Crystal & Symmetry & System & Functional & Result \\
\hline
LaScH$_{4}$ & R$\bar{3}$m & (11$\bar{2}$0) surface plane, slab thickness = 7.3 Å & DFT (PBE) & near-Fermi-level density of states (DOS, window half-width ≈ 0.2 eV) 0.336 states/eV per atom \\
NaLiPd$_{6}$ & C2/m & Pt incorporated on the Pd sublattice (next to 3 Li, 1 Na and 8 Pd), biaxial ε$_{∥}$ = +2% on (001) ≡ {101}_tet, 16.7% Pt & optB88-vdW & near-Fermi-level density of states (DOS, window half-width ≈ 0.4 eV) 0.954 states/eV per atom \\
Si$_{3}$C$_{2}$Ge & Imm2 & - & r2SCAN meta-GGA & near-Fermi-level density of states (DOS, window half-width ≈ 0.2 eV) 0.124 states/eV per atom \\
Sc$_{2}$InN$_{3}$ & P$\bar{3}$m1 & (10$\bar{1}$0) surface plane, slab thickness = 11.3 Å & DFT (PBE) & nearest-neighbor distance averaged over all atoms 2.135 Å; z$_{max}$ − z$_{min}$ of the slab's atomic positions 10.16 Å; shortest interatomic distance 1.999 Å \\